Formula, Space group, Theory, Real part of the dielectric constant at a wavelength of 633 nm, "Optical dielectric constant (imaginary part, 633 nm)"
tetragonal CaMgP, "I4/mmm, No. 139", DFT (r2SCAN), 14, 9.6
tetragonal Ca2MgPd3Sn4, "P-4m2, No. 115", DFT (r2SCAN), -9.8, 7.9
orthorhombic Sc2Pd2In, "Immm, No. 71", DFT (r2SCAN), -1.7, 15
orthorhombic Mg5NbIr6, "Immm, No. 71", DFT (r2SCAN), 1.1, 21
tetragonal Zr2PdZn, "I4/mmm, No. 139", DFT (r2SCAN), -9.7, 11
tetragonal Y2Pt4Zn3Al, "P-4m2, No. 115", DFT (r2SCAN), -9.5, 14
tetragonal Zr6CoZn, "I4/mmm, No. 139", DFT (r2SCAN), -4.4, 23
tetragonal Ca4YSe5, "I4/m, No. 87", r²SCAN+rVV10, 3.2, 0.32